Simulation summary

DFT (r2SCAN) run on nickel at the Σ7 (0001) twist grain boundary in hexagonal close-packed ruthenium, Ru substitutional site, 1.1 Å off the boundary plane, 1 solute/1.33 nm² (remark: this method missed its lab check) finished: segregation energy from substitutional solution in bulk ruthenium (negative when the solute is bound) = -0.25 eV
transition-state theory with Eckart tunneling on PW6B95-D3(BJ)//ωB97X-D3(BJ) run on gas-phase ligand exchange between SiH2F2 and AlH3 to form SiH3F and AlH2F (remark: not checked against measurements; overstated, as the saddle lies below the reactants) finished: log10 of the high-pressure-limit rate constant (cm³ molecule⁻¹ s⁻¹) at 100 °C = -11.4, log10 of the high-pressure-limit rate constant (cm³ molecule⁻¹ s⁻¹) at 200 °C = -11.8, log10 of the high-pressure-limit rate constant (cm³ molecule⁻¹ s⁻¹) at 300 °C = -12.0, log10 of the high-pressure-limit rate constant (cm³ molecule⁻¹ s⁻¹) at 400 °C = -12.1
r²SCAN on r²SCAN+rVV10 geometries run on unsupported 8-cation-layer (011) slab cleaved from ferroelectric o-ZrO2 (Pca21), c-axis polarization, NH-for-O substitution on both sides of the slab (1 per side, cell area 38 Å²) (remark: not checked against measurements) finished: energy of the parent bulk crystal relative to the bulk monoclinic (P21/c) phase = 50.0 meV per cation
PBE0-D3(BJ) on r²SCAN+rVV10 geometries run on amorphous La2Hf2O7 network, reaction Hf-O + H2 → Hf-H + H-O of one molecule with one Hf-O bond, one reaction site chosen for a low transition state: 1.98 Å bond, attacked Hf 6-fold coordinated by O, leaving O linked to 1 Hf and 2 La, making angles of 106° and 128° with the bond (remark: barely checked against measurements; a learned potential made the glass; other bonds change too; probably about 0.2 eV too low, to judge by coupled cluster on molecules; the search is unsure in glasses with a metal; the attacked bond doesn't fully break) finished: energy barrier relative to the most stable pre-reaction complex at the bond = 0.55 eV
r²SCAN on HSE06 geometries run on theta-Al2O3, Si_{Al}-Si_{Al} pair, charge +1, spin 1/2, on the Al site with 4 O at a mean 1.77 Å and the Al site with 4 O at a mean 1.77 Å, about Cs symmetry, nucleus: Al with 6 O at 1.86 to 2.06 Å, 3.43 Å from the atom with the most spin, mean of 2 alike (remark: this charge is never the stable one; the isotropic part lacks core polarization) finished: isotropic ²⁷Al HFCC = 21.1 MHz, ²⁷Al dipolar hyperfine coupling b (A_∥ = a_iso + 2b) = 1.35 MHz
rev-vdW-DF2 run on reaction Ta(N(CH3)2)5(NH3)* → Ta(N(CH3)2)5(NH2)* + H* on N-terminated ε-TaN(10-11) (remark: this method puts whole depositions too far uphill) finished: reaction energy at infinite separation of the adsorbed species = -2.11 eV
r²SCAN ΔSCF run on amorphous indium-gallium oxide (1:2 In:Ga), metal with a share of the trapped electrons at interstitial H (charge -1; with two electrons trapped on metals) (remark: not checked against measurements; a learned potential made the glass; without the cell's charged background, about 0.2 eV higher per unit of positive charge; some sites aren't minima in HSE06; most sites include a lasting rearrangement of the glass; most sites are probably less stable than at charge +1) finished: ΔE_B(Ga 2p) relative to the Ga average in the defect-free film (mean of 19 sites where the atom is Ga) = -0.46 eV, Ga 2p CLS (min. of 19 Ga sites, site BE minus average Ga BE in the defect-free film) = -0.83 eV, Ga 2p core-level shift (CLS) from the mean Ga 2p BE of the defect-free film, maximum across the 19 sites that are Ga = -0.01 eV
hybrid DFT (HSE06) run on wurtzite AlN [P6_3mc], C_{N}-S_{N} pair, charge +1, spin 1/2, about Cs symmetry, nucleus: S with 4 Al at 2.21 to 2.30 Å, part of the defect, 2.96 Å from the atom with the most spin (remark: the isotropic part lacks core polarization) finished: ³³S A-tensor eigenvalue with the smallest absolute value = 22.9 MHz, ³³S principal hyperfine coupling constant of intermediate magnitude = 23.2 MHz, ³³S A-tensor eigenvalue with the largest absolute value = 46.7 MHz
r²SCAN+rVV10 run on hydrogenated amorphous silicon carbide (SiC:H) with 42% H (modelled as Si40C44H60), reaction Si-CH3 + HBr → Si-Br + CH4 of one molecule with one Si-CH3 bond, at one 1.86 Å bond picked as typical, with the attacked Si bonded to 4 C, and the leaving C to 3 H and 1 Si at angles of 107°, 113° and 114° to the bond, with the molecule beside it, before it reacts (remark: the glass is a bond-switching model) finished: Bader charge on the attacked Si atom = 2.75 e, QTAIM charge of the leaving C atom = -0.78 e, Bader charge on the Br atom of the molecule = -0.23 e, net atomic charge of the transferred H from Bader analysis = 0.20 e
DFT (r2SCAN) run on orthorhombic Si2Ti [Fddd], vacancy-assisted iridium migration, occupying the Ti lattice site, associated with a missing Ti atom, lattice constants in the order c > b > a finished: q_Bader(Ir) at the transition state = -1.50 e, magnetic moment of Ir at the transition state = 0 Bohr magnetons, saddle-point relaxation volume = 2.2 Å^3, shortest Ir–Si separation in the transition-state geometry = 2.46 angstrom, shortest Ir–Ti separation in the transition-state geometry = 3.10 angstrom
r²SCAN+rVV10 run on short-circuited TiN(111)/Al0.67Sc0.33N(0001)/TiN(111) capacitor with a wurtzite film and Ti-terminated electrodes, 8 cation planes thick, ordered alloy with zigzag chains of the rarer cation, rock-salt TiN strained to fit the film, abrupt single-domain model, with 1 N removed and 1 O added for each outermost cation at its top interface, polarized toward the top interface, planes counted from the interface that the polarization points away from (remark: not checked against measurements; the electrode is strained by up to 5.6%) finished: out-of-plane polar displacement of cations relative to anions in cation layer 7 = 0.48 angstrom
DFT (r2SCAN) run on cubic Si [Fd-3m], perfect 60° dislocation with an interstitial Be at its core,, Burgers vector 1/2⟨110⟩, line along ⟨110⟩, glide plane (111), core structure: glide set, with a 5/7 ring and its core atoms paired along the line, one defect per 15.4 Å of line (remark: this method missed its lab check) finished: E_b to the dislocation (q = 0, E_b > 0 attractive) = 1.51 eV
r²SCAN+rVV10 run on a 2-atom Ni cluster on β-Si3N4(10-10) with 4.5 NH2 and 4.5 NH per nm², lowest flat-lying form (remark: a lower flat form between the capping groups may have been missed) finished: shortest Ni-Ni distance in the cluster = 2.19 angstrom, shortest bond length to surface N = 2.01 angstrom, total Bader charge of the cluster = -0.07 e, net spin magnetisation of the cluster by Hirshfeld partitioning = 1.9 Bohr magnetons, adhesion energy relative to the free cluster frozen in its supported geometry (positive = bound) = 2.47 eV
DFT (LDA) run on monolayer of SiS isostructural with SnS, structural relaxation initialized in a polar state (remark: not checked against measurements; another form is lower than the polar one) finished: lattice parameter (armchair) = 4.461 angstrom, zigzag lattice constant = 3.301 angstrom, thickness between the outermost atomic planes = 2.45 angstrom, ferroelectric displacement of the metal atoms in the armchair direction = 0.678 angstrom
G₀W₀@r²SCAN + r²SCAN+rVV10 relaxation energies run on Ge4SeS3 [P-1], Rh on Ge's site, an ordered alloy, on the 2i site with 2 S + 1 Se neighbours at a mean 2.48 Å (remark: less sure for a partly filled d or f shell; a lower state may be missing; a charge may not be stable; not converged with the cell's size; not checked against measurements) finished: (−/2−) thermodynamic transition level above the valence band edge = 1.20 eV
DFT (r2SCAN) run on GaSb [F-43m], interstitial H at the Ga core of the 30° Shockley partial, Burgers vector 1/6⟨112⟩, line along ⟨110⟩, glide plane (111), core structure: glide set, with its core atoms paired along the line, one defect per 17.3 Å of line finished: nearest-neighbor distance of H at the dislocation core, charge state +1 = 1.73 angstrom, Löwdin atomic charge of H at the dislocation core (defect charge state +1) = -0.12 e, distance r from the core center, most stable site, charge state +1 = 0.6 angstrom, excess Voronoi volume of its most stable site in the clean dislocation core, for charge state +1 = -1.3 %
optB86b-vdW on r²SCAN geometries run on hexagonal B2Hf [P6/mmm], vacancy-assisted magnesium migration, substituting for Hf, as a complex with a vacant Hf site (remark: not checked against measurements; may not be converged with the cell's size) finished: binding energy of the solute–vacancy pair (positive values mean binding) = -0.34 eV
LC-ωPBE-D3(BJ)/SMD//B3LYP-D4 run on Si–Si bond cleavage in the SiGe cluster model SiF3-Si(GeH3)3 by OH⁻ in aqueous solution, 3 extra explicit H2O, [etchant] = 1 M, associative pathway (remark: this method missed its lab check) finished: free energy of activation from the separated reactants to the first transition state at 25 °C (Si–O bond formation with 2 hydrogen transfers) = 44.7 kJ mol⁻¹, ΔG for forming the first intermediate, an adduct, from the separate reactants at 25 °C = -66.2 kJ mol⁻¹, Gibbs free energy change ΔG on going from the separated reactants to the second TS (Si–O bond formation) at 25 °C = -25.5 kJ mol⁻¹, ΔG(IM2) relative to isolated reactants (adduct, T = 25 °C) = -29.4 kJ mol⁻¹, Gibbs free energy of TS3 relative to separated reactants (Si–Si cleavage, 25 °C) = 8.7 kJ mol⁻¹, INT3 free energy at 25 °C referenced to infinitely separated reactants (after bond scission, with a new group on the reaction center) = -17.9 kJ mol⁻¹
r²SCAN with half a core hole run on amorphous gallium-zinc oxide (1:1 Ga:Zn), O atom (neighbours Ga at 1.84 Å (which has 4 O), Zn at 1.92 Å (4 O), Zn at 2.01 Å (4 O)), sample 6, generated by quenching, no defect introduced, smeared by 1 eV, energy axis anchored to the peak position measured for ZnO (remark: such values missed their lab check; a learned potential made the glass) finished: O K-edge XANES onset energy at σ = 0.25 Mb = 532.02 eV, absorption-weighted mean photon energy ⟨E⟩ at the O K edge from 528 to 548 eV = 538.89 eV, energy position of peak 1 of 2 in the O K-edge X-ray absorption near-edge structure = 534.1 eV, O K-edge absorption peak energy (2nd of 2 peaks) = 537.6 eV
PBEsol ΔSCF on r²SCAN+rVV10 geometries run on (101) surface of α-cristobalite SiO2 with a single-silanol density of 4.9 nm⁻², C atom (in C6H17N2OZr; bonded to 3 H and N; C-N 1.44 Å) of the adsorbed product of the step O-Zr(NEtMe)3* + H2O → O-Zr(NEtMe)2(OH)* + HNEtMe (earlier: Zr(NEtMe)4 binds at O-H and loses NEtMe as HNEtMe), adsorbate coverage of 0.61 per nm² (remark: not checked against measurements; the product may have lower forms) finished: ΔE_B(C 1s) referenced to the mean of 4 C atoms bonded to 3 H and N in gas-phase TEMAZ = -0.08 eV
DFT (r2SCAN) run on As vacancy near the pseudomorphic In0.5Ga0.5As/InP(001) interface, 9.6 Å from interface 2 on the In0.5Ga0.5As side, at a site with 2 Ga and 2 In nearest neighbours (remark: one site in one model; the defect moves or rebonds away from this site; not converged with the cell's size; the same calculation in HSE06 missed its lab check) finished: defect effective U parameter centered on charge state -2 = -0.12 eV
PBEsol ΔSCF on r²SCAN geometries run on α-CaF2, La_{Ca}-V_{Ca} pair, charge -1, atom: Ca with 8 F at 2.25 to 2.41 Å, 3.8 Å from the defect (remark: such values missed their lab check, which had only other elements) finished: change in calcium 2p binding energy from its perfect-crystal value = -0.65 eV
DFT (r2SCAN) run on amorphous phase of In-Ga-Zn-O with 2:1:1 cation stoichiometry, O atom (bonded to 4 In; 2.72 Å from the defect) at an O vacancy holding one H (charge +1; as H on metal; the missing O was bonded to 3 In; nearest metals In at 1.9 Å, In at 2.1 Å, In at 2.3 Å, In at 3.1 Å and Ga at 3.3 Å) (remark: such values missed their lab check; a learned potential made the glass; the sign means little, as η is near 1) finished: NQCC C_Q for ¹⁷O = -3.36 MHz, asymmetry parameter η of the electric field gradient tensor = 0.97
DFT (r2SCAN) run on wurtzite GaN [P6_3mc], In_{Ga}-V_{Ga} pair, μ_tot(q = -2) = 1 μB, μ_tot(q = -3) = 0 μB (remark: this method missed its lab check) finished: (2−/3−) thermodynamic transition level above the valence band edge = 1.78 eV, (2−/3−) thermodynamic transition level below the conduction band edge = 0.59 eV
RPBE on r²SCAN+rVV10 geometries run on one gold atom on an unsupported, defect-free monolayer of 1T-PtSe2 (remark: the same calculation in r2SCAN+rVV10 missed its lab check; may not be converged) finished: transition-state energy for penetration relative to the free atom = 1.11 eV
r²SCAN+rVV10 run on near-interface trivalent germanium (two Ge back bonds, one O back bond), HfO2 on Ge(001), 0.4 Å into the Ge from interface 2, the lower (001) face of Ge against HfO2, total charge 0, reaction: Ge• + H2O → Ge-OH + H (remark: one path at one site in one model; the released atom ends up bonded, not free; may include a change elsewhere in the stack; more than one step, with one saddle converged; not checked against measurements) finished: transition-state energy relative to the isolated neutral dangling bond and gas-phase H2O = 0.48 eV
TASK run on W_Hf near the a-HfO2/monolayer WSe2 interface, 5.9 Å from interface 1 in a-HfO2, coordinated by 7 O (remark: one site in one model; shallow levels aren't counted) finished: thermodynamically stable charge state for a Fermi energy at the VBM of single-layer WSe2 = 2 e, stable charge state with the Fermi level at the conduction band minimum of monolayer WSe2 = 0.00 e
DFT (r2SCAN) run on trigonal Al3Ni2 [P-3m1], vacancy-assisted rhenium migration, substituting for Al, as a complex with a vacant Al site (remark: not checked against measurements; activation energies built on it missed their lab check) finished: migration barrier within the (001) plane = 1.47 eV, upper bound on the 3D migration barrier = 1.75 eV, E_saddle,max (solute hops) − E_min (solute–vacancy pair) = 1.47 eV
r²SCAN+rVV10 run on Ni(111) with an adatom, reaction NiCl2* + N2H4(g) → NiCl2(N2H4)* at the added Ni atom (originally bonded to 3 Ni), 1.30 nm² cell (remark: not checked against measurements; a state may be metastable) finished: energy change on ligand uptake = -1.29 eV
ωB97X-D3(BJ) run on MoF5···HCOOH precursor complex on the gas-phase protolysis pathway to Mo(HCOO)F4 + HF, doublet state finished: molybdenum–fluorine distance for the bond that the reaction cleaves = 1.95 angstrom, Mayer bond order of the reaction's scissile Mo–F bond = 0.67, hydrogen–oxygen distance for the bond that the reaction cleaves = 1.01 angstrom, Mayer bond order of the reaction's scissile H–O bond = 0.86, separation of the molybdenum and oxygen atoms between which the reaction forms a bond = 2.18 angstrom, molybdenum-oxygen bond order from Mayer analysis for the bond that the reaction forms = 0.40
HSE06 on r²SCAN geometries run on N-site-doped AlN (P63mc, [Te]/([Te]+[N]) = 6.25%, N_Te = 3.0×10²¹ cm⁻³), neutral dopants in a periodic supercell, undoped r2SCAN lattice parameters, without SOC (remark: not checked against measurements; the structure may be peculiar to so small a cell) finished: change in energy with doping of the lowest level split from the top of the valence band, for majority spin = -0.896 eV, spectral weight of the lowest majority-spin VBM-derived level = 37 %, ΔE on doping, 2nd-lowest split VBM level (majority spin) = 0.520 eV, majority-spin spectral weight of the second-lowest VBM sublevel = 54 %
DFT (PBEsol) run on Ru transport along the coincidence interface of Cu(111) with Ti(0001), 4:3 lattice match, 30° rotation, strains of -0.6% and -0.6% in Ti (remark: the same calculation in r2SCAN missed its lab check; an idealized interface; metastable, as the host can rebuild around the defect) finished: energy of the Ru–vacancy complex on Cu sites above the most stable Ru configuration there = 0.52 eV